Simulation summary

compound  space group  case  theory  remark  result
Zr2Ti4GeAs2  #38  (001)-plane biaxial strain: +3%, cell clamped out of plane  r2SCAN  -  E_strained − E_unstrained 27.54 meV per atom; mean biaxial stress (tension positive) 7.882 GPa
tungsten titanium iridium oxide WTiIr2O8  #35  (100) biaxial strain, ε = -0.5%  LDA  -  E_strained − E_unstrained 1.074 meV per atom; mean biaxial stress (tension positive) -3.331 GPa
BrI  #63  (001)-plane biaxial strain: -3%, cell clamped out of plane  r2SCAN+D3(BJ)  doubtful: two programs disagree under rev-vdW-DF2  E_strained − E_unstrained 4.879 meV per atom
Hf4SnS3Se7  #156  under uniaxial strain of +1.6% in the [1-100] direction, other dimensions fixed  r2SCAN+D3(BJ)  -  E_strained − E_unstrained 2.392 meV per atom; uniaxial tensile stress (negative in compression) 2.045 GPa
thallium rhodium fluoride Tl2RhF6  #225  under uniaxial strain of -3% in the [110] direction, other dimensions fixed  PET-OMat-S (machine-learned potential)  -  E_strained − E_unstrained 1.271 meV per atom; uniaxial tensile stress (negative in compression) -0.776 GPa
Sn2Ge3Se2Te3  #44  under uniaxial strain of +3% in the [001] direction, other dimensions fixed  PET-OMat-S (machine-learned potential)  -  E_strained − E_unstrained 2.762 meV per atom; uniaxial tensile stress (negative in compression) 0.969 GPa
InAl7N2P6  Pmm2  +2.4% uniaxial strain along [010]  PBEsol  -  E_strained − E_unstrained 4.043 meV per atom; uniaxial tensile stress (negative in compression) 2.994 GPa
CaGe2O5  #2  (010)-plane biaxial strain: +3%, cell clamped out of plane  rigid-ion Morse (force field)  doubtful  E_strained − E_unstrained 22.05 meV per atom; mean biaxial stress (tension positive) 9.315 GPa